[r2SCAN meta-GGA] wz-Al0.75Sc0.25N:Zn,Hf with 2.08% Zn and 2.08% Hf as percentages of all cation sites, no applied stress, one SQS realization with cell contents Al34Sc12HfZnN48 (remark: the same calculation in r2SCAN+rVV10 missed its lab check): square of the thickness-mode electromechanical coupling factor kt = 14.7 %
[r²SCAN+rVV10] Gd-substituted wurtzite AlN (41.7% cation-site substitution), no applied stress, one SQS realization with cell contents Al28Gd20N48 (remark: this method missed its lab check): square of the thickness-mode electromechanical coupling factor kt = 12.0 %
[DFT (PBEsol)] w-Al0.67Sc0.33N with 6.25% Si and 2.08% compensating vacancies on the cation sublattice, no applied stress, one SQS realization with cell contents Al28Sc16Si3N48 (remark: the same calculation in r2SCAN+rVV10 missed its lab check): square of the thickness-mode electromechanical coupling factor kt = 22.2 %
[r²SCAN+rVV10] wz-AlN:B,Gd with 12.5% B and 12.5% Gd as percentages of all cation sites, no applied stress, one SQS realization with cell contents Al36B6Gd6N48 (remark: this method missed its lab check): square of the thickness-mode electromechanical coupling factor kt = 7.9 %
[r²SCAN+rVV10] O-substituted wurtzite AlN (anion-site fraction 6.25%) with compensating cation vacancies (cation-site fraction 2.08%), (0001)-oriented layer strained +2% along both in-plane axes, Al47N45O3 cell (remark: this method missed its lab check): square of the thickness-mode electromechanical coupling factor kt = 11.8 %
[HSE06 hybrid DFT] wurtzite ZnO with Li on 8.33% of the cation sites and Al on 8.33% of the cation sites, stress-free, one quasi-random Zn40Li4Al4O48 cell (remark: not checked against measurements): square of the thickness-mode electromechanical coupling factor kt = 6.3 %
[DFT-LDA] wurtzite GaN with Mg on 8.33% of the cation sites and Si on 8.33% of the cation sites, (0001) film at -2% biaxial strain, one quasi-random Ga40Mg4Si4N48 cell (remark: not checked against measurements): square of the thickness-mode electromechanical coupling factor kt = 0.9 %
[DFT-LDA] wurtzite Al0.67Sc0.33N with La on 8.33% of the cation sites, (0001) film at +3% biaxial strain, one quasi-random Al28Sc16La4N48 cell (remark: the same calculation in r2SCAN+rVV10 missed its lab check): square of the thickness-mode electromechanical coupling factor kt = 31.2 %
[DFT-LDA] wz-Al0.75Sc0.25N:Zn,Si with 2.08% Zn and 2.08% Si as percentages of all cation sites, no applied stress, one SQS realization with cell contents Al34Sc12SiZnN48 (remark: the same calculation in r2SCAN+rVV10 missed its lab check): square of the thickness-mode electromechanical coupling factor kt = 17.5 %
[DFT-LDA] w-Al0.75Sc0.25N with 6.25% Zr and 2.08% compensating vacancies on the cation sublattice, (0001) film, εxx = εyy = -2%, single SQS cell (Al32Sc12Zr3N48) (remark: the same calculation in r2SCAN+rVV10 missed its lab check): square of the thickness-mode electromechanical coupling factor kt = 18.0 %
[r2SCAN meta-GGA] La-substituted wurtzite Al0.75Sc0.25N (8.33% cation-site substitution), (0001) film, εxx = εyy = +2%, single SQS cell (Al32Sc12La4N48) (remark: the same calculation in r2SCAN+rVV10 missed its lab check): square of the thickness-mode electromechanical coupling factor kt = 20.2 %
[DFT-LDA] wz-GaN:Ca,Hf with 25% Ca and 25% Hf as percentages of all cation sites, no applied stress, one SQS realization with cell contents Ga24Ca12Hf12N48 (remark: not checked against measurements): square of the thickness-mode electromechanical coupling factor kt = 18.4 %
[r2SCAN meta-GGA] Gd-substituted wurtzite Ga0.75Sc0.25N (4.17% cation-site substitution), no applied stress, one SQS realization with cell contents Ga34Sc12Gd2N48 (remark: not checked against measurements): square of the thickness-mode electromechanical coupling factor kt = 7.9 %
[DFT (PBEsol)] wurtzite AlN with Ga on 8.33% of the cation sites and Lu on 8.33% of the cation sites, stress-free, one quasi-random Al40Ga4Lu4N48 cell (remark: the same calculation in r2SCAN+rVV10 missed its lab check): square of the thickness-mode electromechanical coupling factor kt = 8.1 %
[r2SCAN meta-GGA] wurtzite AlN with substitutional Mg (2.08% of cations) and substitutional O (2.08% of anions), no applied stress, one SQS realization with cell contents Al47MgN47O (remark: the same calculation in r2SCAN+rVV10 missed its lab check): square of the thickness-mode electromechanical coupling factor kt = 6.7 %
[r2SCAN meta-GGA] AlN (wurtzite), Sc content 33.3% of all cation sites, Sc in alternate (0001) layers only, no external stress, supercell composition Al32Sc16N48 (remark: the same calculation in r2SCAN+rVV10 missed its lab check): square of the thickness-mode electromechanical coupling factor kt = 12.6 %
[r²SCAN+rVV10] wz-GaN:Be,Si with 16.7% Be and 16.7% Si as percentages of all cation sites, no applied stress, one SQS realization with cell contents Ga32Be8Si8N48 (remark: not checked against measurements): square of the thickness-mode electromechanical coupling factor kt = 1.0 %
[r²SCAN+rVV10] wurtzite AlN with substitutional Zn (2.08% of cations) and substitutional O (2.08% of anions), no applied stress, one SQS realization with cell contents Al47ZnN47O (remark: this method missed its lab check): square of the thickness-mode electromechanical coupling factor kt = 6.8 %
[r²SCAN+rVV10] wurtzite AlN with Nd on 25% of the cation sites, stress-free, one quasi-random Al36Nd12N48 cell (remark: this method missed its lab check): square of the thickness-mode electromechanical coupling factor kt = 5.5 %
[DFT (PBEsol)] La-substituted wurtzite Ga0.75Sc0.25N (12.5% cation-site substitution), no applied stress, one SQS realization with cell contents Ga30Sc12La6N48 (remark: not checked against measurements): square of the thickness-mode electromechanical coupling factor kt = 11.3 %
[DFT (PBEsol)] B-substituted wurtzite Al0.67Sc0.33N (12.5% cation-site substitution), no applied stress, one SQS realization with cell contents Al26Sc16B6N48 (remark: the same calculation in r2SCAN+rVV10 missed its lab check): square of the thickness-mode electromechanical coupling factor kt = 20.8 %
[r²SCAN+rVV10] Cd-substituted wurtzite ZnO (41.7% cation-site substitution), no applied stress, one SQS realization with cell contents Zn28Cd20O48 (remark: not checked against measurements; the gap is narrow, which makes responses unsure): square of the thickness-mode electromechanical coupling factor kt = 11.9 %
[r²SCAN+rVV10] wurtzite GaN with Mg on 16.7% of the cation sites and Ti on 16.7% of the cation sites, (0001) film at -2% biaxial strain, one quasi-random Ga32Mg8Ti8N48 cell (remark: not checked against measurements): square of the thickness-mode electromechanical coupling factor kt = 1.5 %
[DFT-LDA] B-substituted wurtzite AlN (16.7% cation-site substitution), no applied stress, one SQS realization with cell contents Al40B8N48 (remark: the same calculation in r2SCAN+rVV10 missed its lab check): square of the thickness-mode electromechanical coupling factor kt = 5.5 %